Calculated properties

Pb$_4$ZnSnTe$_6$ in P$\bar{3}$m1 by MACE-MPA-0 (machine-learned potential) (remark: doubtful: the cell is unstable against strain in DFT) => elastic stiffness c11 34.52 GPa, elastic stiffness c12 50.83 GPa, elastic stiffness c13 31.05 GPa, elastic stiffness c33 61.90 GPa, elastic stiffness c44 9.78 GPa
CdPbSe$_2$ in P$\bar{4}$m2 by MACE-MPA-0 (machine-learned potential) (remark: doubtful: the cell is unstable against strain in DFT) => elastic stiffness c11 39.26 GPa, elastic stiffness c12 24.47 GPa, elastic stiffness c13 29.69 GPa, elastic stiffness c33 43.78 GPa, elastic stiffness c44 -7.82 GPa
TaNbCSi in R3m by PET-OMAD-S (machine-learned potential) => elastic stiffness c11 243.1 GPa, elastic stiffness c12 139.9 GPa, elastic stiffness c13 168.1 GPa, elastic stiffness c33 290.6 GPa, elastic stiffness c44 -20.77 GPa
Cu3FeSi4 in R3 by PET-OMat-S (machine-learned potential) => elastic stiffness c11 133.4 GPa, elastic stiffness c12 131.5 GPa, elastic stiffness c13 111.1 GPa, elastic stiffness c33 178.9 GPa, elastic stiffness c44 34.77 GPa
MoCoAl4 in R-3m by EAM (force field) (remark: doubtful: it relaxed to a cell whose proportions differ from the given one's by over 8%) => elastic stiffness c11 80.01 GPa, elastic stiffness c12 88.87 GPa, elastic stiffness c13 88.23 GPa, elastic stiffness c33 118.5 GPa, elastic stiffness c44 38.95 GPa
Ca2CrO2Cl2 in I4/mmm by SevenNet-0 (machine-learned potential) (remark: not the ground state) => elastic stiffness c11 98.77 GPa, elastic stiffness c12 60.79 GPa, elastic stiffness c13 25.90 GPa, elastic stiffness c33 57.48 GPa, elastic stiffness c44 -15.00 GPa
Ni$_2$PI in R$\bar{3}$m by MACE-MPA-0 (machine-learned potential) (remark: doubtful: it relaxed to a cell whose proportions differ from the given one's by over 8%) => elastic stiffness c11 113.6 GPa, elastic stiffness c12 66.91 GPa, elastic stiffness c13 31.48 GPa, elastic stiffness c33 40.98 GPa, elastic stiffness c44 -10.68 GPa
LiAlO2 in R-3m by DFT-LDA (remark: doubtful: the cell is unstable against strain in DFT) => elastic stiffness c11 307.6 GPa, elastic stiffness c12 78.04 GPa, elastic stiffness c13 36.93 GPa, elastic stiffness c33 447.1 GPa, elastic stiffness c44 -42.95 GPa
TaGe in F-43m by PET-OMAD-S (machine-learned potential) => elastic stiffness c11 114.2 GPa, elastic stiffness c12 93.52 GPa, elastic stiffness c44 0.20 GPa
TaMnZnAl$_9$ in P$\bar{6}$m2 by SevenNet-0 (machine-learned potential) => elastic stiffness c11 129.0 GPa, elastic stiffness c12 90.11 GPa, elastic stiffness c13 63.56 GPa, elastic stiffness c33 94.94 GPa, elastic stiffness c44 -0.97 GPa
SnZn$_2$PAs in P4mm by PET-OMat-S (machine-learned potential) => elastic stiffness c11 78.67 GPa, elastic stiffness c12 20.98 GPa, elastic stiffness c13 32.73 GPa, elastic stiffness c33 68.23 GPa, elastic stiffness c44 -29.24 GPa
FeZn in Pm$\bar{3}$m by optB86b-vdW (remark: doubtful: the cell is unstable against strain in DFT) => elastic stiffness c11 57.67 GPa, elastic stiffness c12 143.7 GPa, elastic stiffness c44 105.1 GPa
Fe$_4$P in P$\bar{4}$3m by PET-OMat-S (machine-learned potential) => elastic stiffness c11 17.67 GPa, elastic stiffness c12 130.5 GPa, elastic stiffness c44 -1213 GPa
W2PtSi5 in P4/mmm by PET-OMat-S (machine-learned potential) => elastic stiffness c11 103.9 GPa, elastic stiffness c12 267.7 GPa, elastic stiffness c13 147.2 GPa, elastic stiffness c33 225.4 GPa, elastic stiffness c44 25.75 GPa
Cu3Au-type Nb$_3$Si by DFT (PBEsol) (remark: doubtful: the cell is unstable against strain in DFT) => elastic stiffness c11 123.2 GPa, elastic stiffness c12 223.8 GPa, elastic stiffness c44 82.90 GPa
La2Sb in I4/mmm by PET-OMAD-S (machine-learned potential) => elastic stiffness c11 56.89 GPa, elastic stiffness c12 42.04 GPa, elastic stiffness c13 43.99 GPa, elastic stiffness c33 88.65 GPa, elastic stiffness c44 -12.97 GPa
PtNiCu$_4$Ga$_4$ in P4mm by SevenNet-0 (machine-learned potential) => elastic stiffness c11 122.9 GPa, elastic stiffness c12 131.3 GPa, elastic stiffness c13 123.4 GPa, elastic stiffness c33 226.8 GPa, elastic stiffness c44 21.55 GPa
NaInO$_2$ in R$\bar{3}$m, constrained to the AgInO$_2$ lattice by DFT (PBEsol) => elastic stiffness c11 173.9 GPa, elastic stiffness c12 67.92 GPa, elastic stiffness c13 65.32 GPa, elastic stiffness c33 297.5 GPa, elastic stiffness c44 -37.52 GPa
SrWO4 in I41/amd, on the lattice of CaWO4 by PET-MAD-S 1.6 (machine-learned potential) => elastic stiffness c11 214.9 GPa, elastic stiffness c12 84.40 GPa, elastic stiffness c13 74.61 GPa, elastic stiffness c33 226.8 GPa, elastic stiffness c44 9.05 GPa
BaGeCO in P3m1 by MACE-MPA-0+D3(BJ) (machine-learned potential) => elastic stiffness c11 120.5 GPa, elastic stiffness c12 47.06 GPa, elastic stiffness c13 44.99 GPa, elastic stiffness c33 117.2 GPa, elastic stiffness c44 -36.12 GPa
YVN$_2$Br$_2$ in R3m by PET-OMAD-S+D3(BJ) (machine-learned potential) => elastic stiffness c11 102.0 GPa, elastic stiffness c12 98.96 GPa, elastic stiffness c13 25.04 GPa, elastic stiffness c33 71.81 GPa, elastic stiffness c44 15.88 GPa
SiCO$_4$ in P4/nbm by DFT (PBE) (remark: doubtful: the cell is unstable against strain in DFT) => elastic stiffness c11 -140.9 GPa, elastic stiffness c12 811.6 GPa, elastic stiffness c13 96.29 GPa, elastic stiffness c33 719.0 GPa, elastic stiffness c44 86.36 GPa
RuCoSi$_4$ in R$\bar{3}$m by MACE-MPA-0 (machine-learned potential) => elastic stiffness c11 197.9 GPa, elastic stiffness c12 142.5 GPa, elastic stiffness c13 149.3 GPa, elastic stiffness c33 218.6 GPa, elastic stiffness c44 30.08 GPa
PbS in P63mc by DFT (PBE) => elastic stiffness c11 52.65 GPa, elastic stiffness c12 53.96 GPa, elastic stiffness c13 14.36 GPa, elastic stiffness c33 91.78 GPa, elastic stiffness c44 13.89 GPa
ScNaSn in F$\bar{4}$3m by PET-MAD-S 1.6 (machine-learned potential) (remark: doubtful: the cell is unstable against strain in DFT) => elastic stiffness c11 27.78 GPa, elastic stiffness c12 47.09 GPa, elastic stiffness c44 11.71 GPa
CoNi$_3$Cu$_8$ in Pm$\bar{3}$m by SevenNet-0 (machine-learned potential) => elastic stiffness c11 117.5 GPa, elastic stiffness c12 130.0 GPa, elastic stiffness c44 -11.84 GPa
Mo in Fm-3m by PET-OMat-S (machine-learned potential) (remark: doubtful: the cell is unstable against strain in DFT) => elastic stiffness c11 135.0 GPa, elastic stiffness c12 279.1 GPa, elastic stiffness c44 -11.87 GPa
ordered Mg$_{0.25}$Hg$_{0.25}$Zn$_{0.5}$ in Fm$\bar{3}$m by PET-OMat-S (machine-learned potential) => elastic stiffness c11 21.79 GPa, elastic stiffness c12 64.83 GPa, elastic stiffness c44 3.47 GPa
In2GaNAs2 in P3m1 by PET-MAD-S 1.6 (machine-learned potential) (remark: doubtful: the cell is unstable against strain in DFT) => elastic stiffness c11 46.80 GPa, elastic stiffness c12 107.1 GPa, elastic stiffness c13 44.10 GPa, elastic stiffness c33 157.7 GPa, elastic stiffness c44 25.86 GPa
CuAlO$_2$ in R3m by DFT-LDA (remark: doubtful: the cell is unstable against strain in DFT) => elastic stiffness c11 47.11 GPa, elastic stiffness c12 237.4 GPa, elastic stiffness c13 110.2 GPa, elastic stiffness c33 172.8 GPa, elastic stiffness c44 -148.5 GPa
Ti in Im$\bar{3}$m by PET-MAD-S 1.6 (machine-learned potential) (remark: doubtful: the cell is unstable against strain in DFT) => elastic stiffness c11 64.87 GPa, elastic stiffness c12 110.2 GPa, elastic stiffness c44 36.15 GPa
LaScO$_3$ in P3m1 by MACE-MPA-0 (machine-learned potential) (remark: doubtful: the cell is unstable against strain in DFT) => elastic stiffness c11 152.1 GPa, elastic stiffness c12 132.8 GPa, elastic stiffness c13 62.02 GPa, elastic stiffness c33 117.5 GPa, elastic stiffness c44 45.17 GPa